We ran DFT (r2SCAN) on CoFeSrSi2 [I-4m2] (+2.25% biaxial strain in the (001) plane) and found that its lattice constant a is 4.065 Å, its lattice constant c is 10.37 Å, its density is 5.011 g/cm³, its mean distance to the nearest neighbour is 2.469 Å, its shortest distance from Co to its first shell of neighbours is 2.265 Å and its longest distance from Co to its first shell of neighbours is 2.265 Å.

We ran DFT (PBEsol) on Sc3O [P6322] and found that its phonon-limited resistivity at 300 K is 82.5 μΩ cm.

We ran PET-MAD-S 1.6 (machine-learned potential) on CoHf2N [Cmcm] (-0.8% uniaxial strain along [010]) and found that its lowest optical phonon at the zone centre (negative if imaginary) is 57.79 cm⁻¹.

In experiments on Cu3AsSe4 (I-42m) at ambient pressure, the band gap is 0.88 eV (298 K). When Cu3AsSe4 [P-43m] (at 0.5 GPa) is calculated with DFT-LDA, the calculated band gap is 0.00 eV.

We ran DFT (r2SCAN) on PdNb2 [P4/nmm] (on the lattice of V2Pd) and found that its density of states within about 0.2 eV of the Fermi level is 0.678 states/eV per atom, its Drude plasma energy (mean over directions) is 5.947 eV, its Drude plasma energy (in the basal plane) is 6.249 eV, its Drude plasma energy (along c) is 5.292 eV, its resistivity times mean free path, ρλ (mean over directions) is 7.944 10⁻¹⁶ Ω m² and its resistivity times mean free path, ρλ (in the basal plane) is 7.058 10⁻¹⁶ Ω m².

When Ga2PdY3 [P4/mmm] is calculated with hybrid DFT (HSE06) (remark: without LO-TO splitting), the top optical phonon is 177 cm-1.

We ran PET-OMat-S (machine-learned potential) on Ca2Sr2As2S [I4/mmm] and found that its lowest optical phonon at the zone centre (negative if imaginary) is -29.79 cm⁻¹.

When SnSrSSe [P4/mmm] is calculated with PET-OMat-S (machine-learned potential) (remark: without LO-TO splitting), the top optical phonon is 199 cm-1.